Computed values

MgO, N substitutional on O complexed with a N substitutional on O, charge -1, spin 1/2, about D2h symmetry, nucleus: Mg with 2 N at 2.09 to 2.10 Å and 4 O at 2.11 to 2.16 Å, 2.09 Å from the atom with the most spin, mean of 2 alike
functional: r²SCAN on HSE06 geometries
²⁵Mg nuclear quadrupole coupling constant: 7.47 MHz
N↑ − N↓ in the atom's Voronoi cell: 0.002 electrons